According to r2SCAN, an O atom (bonded to 1 In and 3 Zn; 3.79 Å from the defect) at an O vacancy (charge +2; the missing O was bonded to 1 In, 1 Ga and 2 Zn; nearest metals Zn at 2.1 Å, Zn at 2.2 Å, Ga at 2.2 Å, In at 2.3 Å and Ga at 2.9 Å) in a-InGaZnO<sub>4</sub> cooled at a rate of 3 × 10¹² K/s (remark: such values missed their lab check; a learned potential made the glass; the sign means little, as η is near 1) has a quadrupole coupling C_Q of ¹⁷O of 1.04 MHz and a field-gradient asymmetry η of 0.90.

According to r2SCAN, an O atom (bonded to 1 In, 1 Ga and 1 Zn; 2.96 Å from the defect) at an O vacancy (charge 0; the missing O was bonded to 1 In, 1 Ga and 1 Zn; nearest metals Zn at 1.5 Å, Ga at 1.7 Å, In at 2.1 Å, Ga at 2.9 Å and Zn at 3.5 Å) in amorphous In-Ga-Zn oxide (In:Ga:Zn = 2:1:1) (remark: such values missed their lab check; a learned potential made the glass) has a quadrupole coupling C_Q of ¹⁷O of 4.09 MHz and a field-gradient asymmetry η of 0.24.